Crystal; Space group; Theory; Result
La3RhPt2Sn3; P-62m; PET-MAD-S 1.6 (machine-learned potential); "shear modulus (Hill average) 41.26 GPa; Young's modulus (Hill average) 106.7 GPa; elastic constant C11 131.6 GPa; elastic constant C12 47.11 GPa; elastic constant C13 70.85 GPa; elastic constant C33 139.3 GPa"
NiPd7Cu2Ag2; P1; EAM (force field); "shear modulus (Hill average) 43.32 GPa; Young's modulus (Hill average) 119.6 GPa; highest zone-centre vibration of the computed cell 217.8 cm⁻¹; energy of mixing from Pd4CuAg and Ni4CuAg in the C2/m structure 3.853 meV/atom; Poisson's ratio (Hill average) 0.381; longitudinal speed of sound in a polycrystal 4.522 km/s"
cobalt phosphoselenide; Pbca; r2SCAN meta-GGA; "shear modulus (Hill average) 113.5 GPa; Young's modulus (Hill average) 267.1 GPa; Poisson's ratio (Hill average) 0.177; longitudinal speed of sound in a polycrystal 6.746 km/s; transverse speed of sound in a polycrystal 4.226 km/s; elastic Debye temperature 565.5 K"
Ta3Nb5Pb; Imm2; SevenNet-0 (machine-learned potential); "shear modulus (Hill average) 17.96 GPa; Young's modulus (Hill average) 51.87 GPa; highest zone-centre vibration of the computed cell 168.2 cm⁻¹; energy of mixing from Nb8Pb and Ta8Pb in the I4/mmm structure -9.104 meV/atom; Poisson's ratio (Hill average) 0.444; longitudinal speed of sound in a polycrystal 3.869 km/s"
TaCo6Al5; Cmmm; MACE-MPA-0 (machine-learned potential); "shear modulus (Hill average) 95.86 GPa; Young's modulus (Hill average) 248.6 GPa; Poisson's ratio (Hill average) 0.297; longitudinal speed of sound in a polycrystal 6.583 km/s; transverse speed of sound in a polycrystal 3.539 km/s; elastic Debye temperature 512.4 K"
Zr2Ti2Cr3N7; R3m; MACE-MPA-0 (machine-learned potential); "shear modulus (Hill average) 108.3 GPa; Young's modulus (Hill average) 278.6 GPa; elastic constant C11 366.2 GPa; elastic constant C12 152.3 GPa; elastic constant C13 141.8 GPa; elastic constant C33 345.3 GPa"
Rb5H3Cl2; C2/m; DFT (PBEsol); "shear modulus (Hill average) 8.05 GPa; Young's modulus (Hill average) 20.21 GPa; Poisson's ratio (Hill average) 0.255; longitudinal speed of sound in a polycrystal 2.958 km/s; transverse speed of sound in a polycrystal 1.697 km/s"
Ti6Ga2O; Fm-3m; DFT (PBEsol); "shear modulus (Hill average) 50.38 GPa; Young's modulus (Hill average) 135.8 GPa; elastic constant C11 174.3 GPa; elastic constant C12 135.6 GPa; elastic constant C44 93.45 GPa; Poisson's ratio (Hill average) 0.348"
PtAg3; R-3m; MACE-MPA-0 (machine-learned potential); "shear modulus (Hill average) 37.84 GPa; Young's modulus (Hill average) 102.5 GPa; elastic constant C11 196.4 GPa; elastic constant C12 93.43 GPa; elastic constant C13 74.32 GPa; elastic constant C33 180.1 GPa"
CdHgZn6Se8; Cm; Stillinger-Weber (force field); "shear modulus (Hill average) 27.34 GPa; Young's modulus (Hill average) 71.53 GPa; highest zone-centre vibration of the computed cell 328.9 cm⁻¹; Poisson's ratio (Hill average) 0.308; longitudinal speed of sound in a polycrystal 4.128 km/s; transverse speed of sound in a polycrystal 2.173 km/s"
Nb5Bi; Cmmm; PET-MAD-S 1.6 (machine-learned potential); "shear modulus (Hill average) 42.82 GPa; Young's modulus (Hill average) 116.8 GPa; Poisson's ratio (Hill average) 0.363; longitudinal speed of sound in a polycrystal 4.519 km/s; transverse speed of sound in a polycrystal 2.094 km/s; elastic Debye temperature 262.8 K"
Mg7HgS2Te6; Pm; PET-OMat-S (machine-learned potential); "shear modulus (Hill average) 12.72 GPa; Young's modulus (Hill average) 34.21 GPa; highest zone-centre vibration of the computed cell 346.6 cm⁻¹; energy of mixing from Mg4STe3 and Hg4STe3 in the R3m structure -9.354 meV/atom; Poisson's ratio (Hill average) 0.344; longitudinal speed of sound in a polycrystal 3.693 km/s"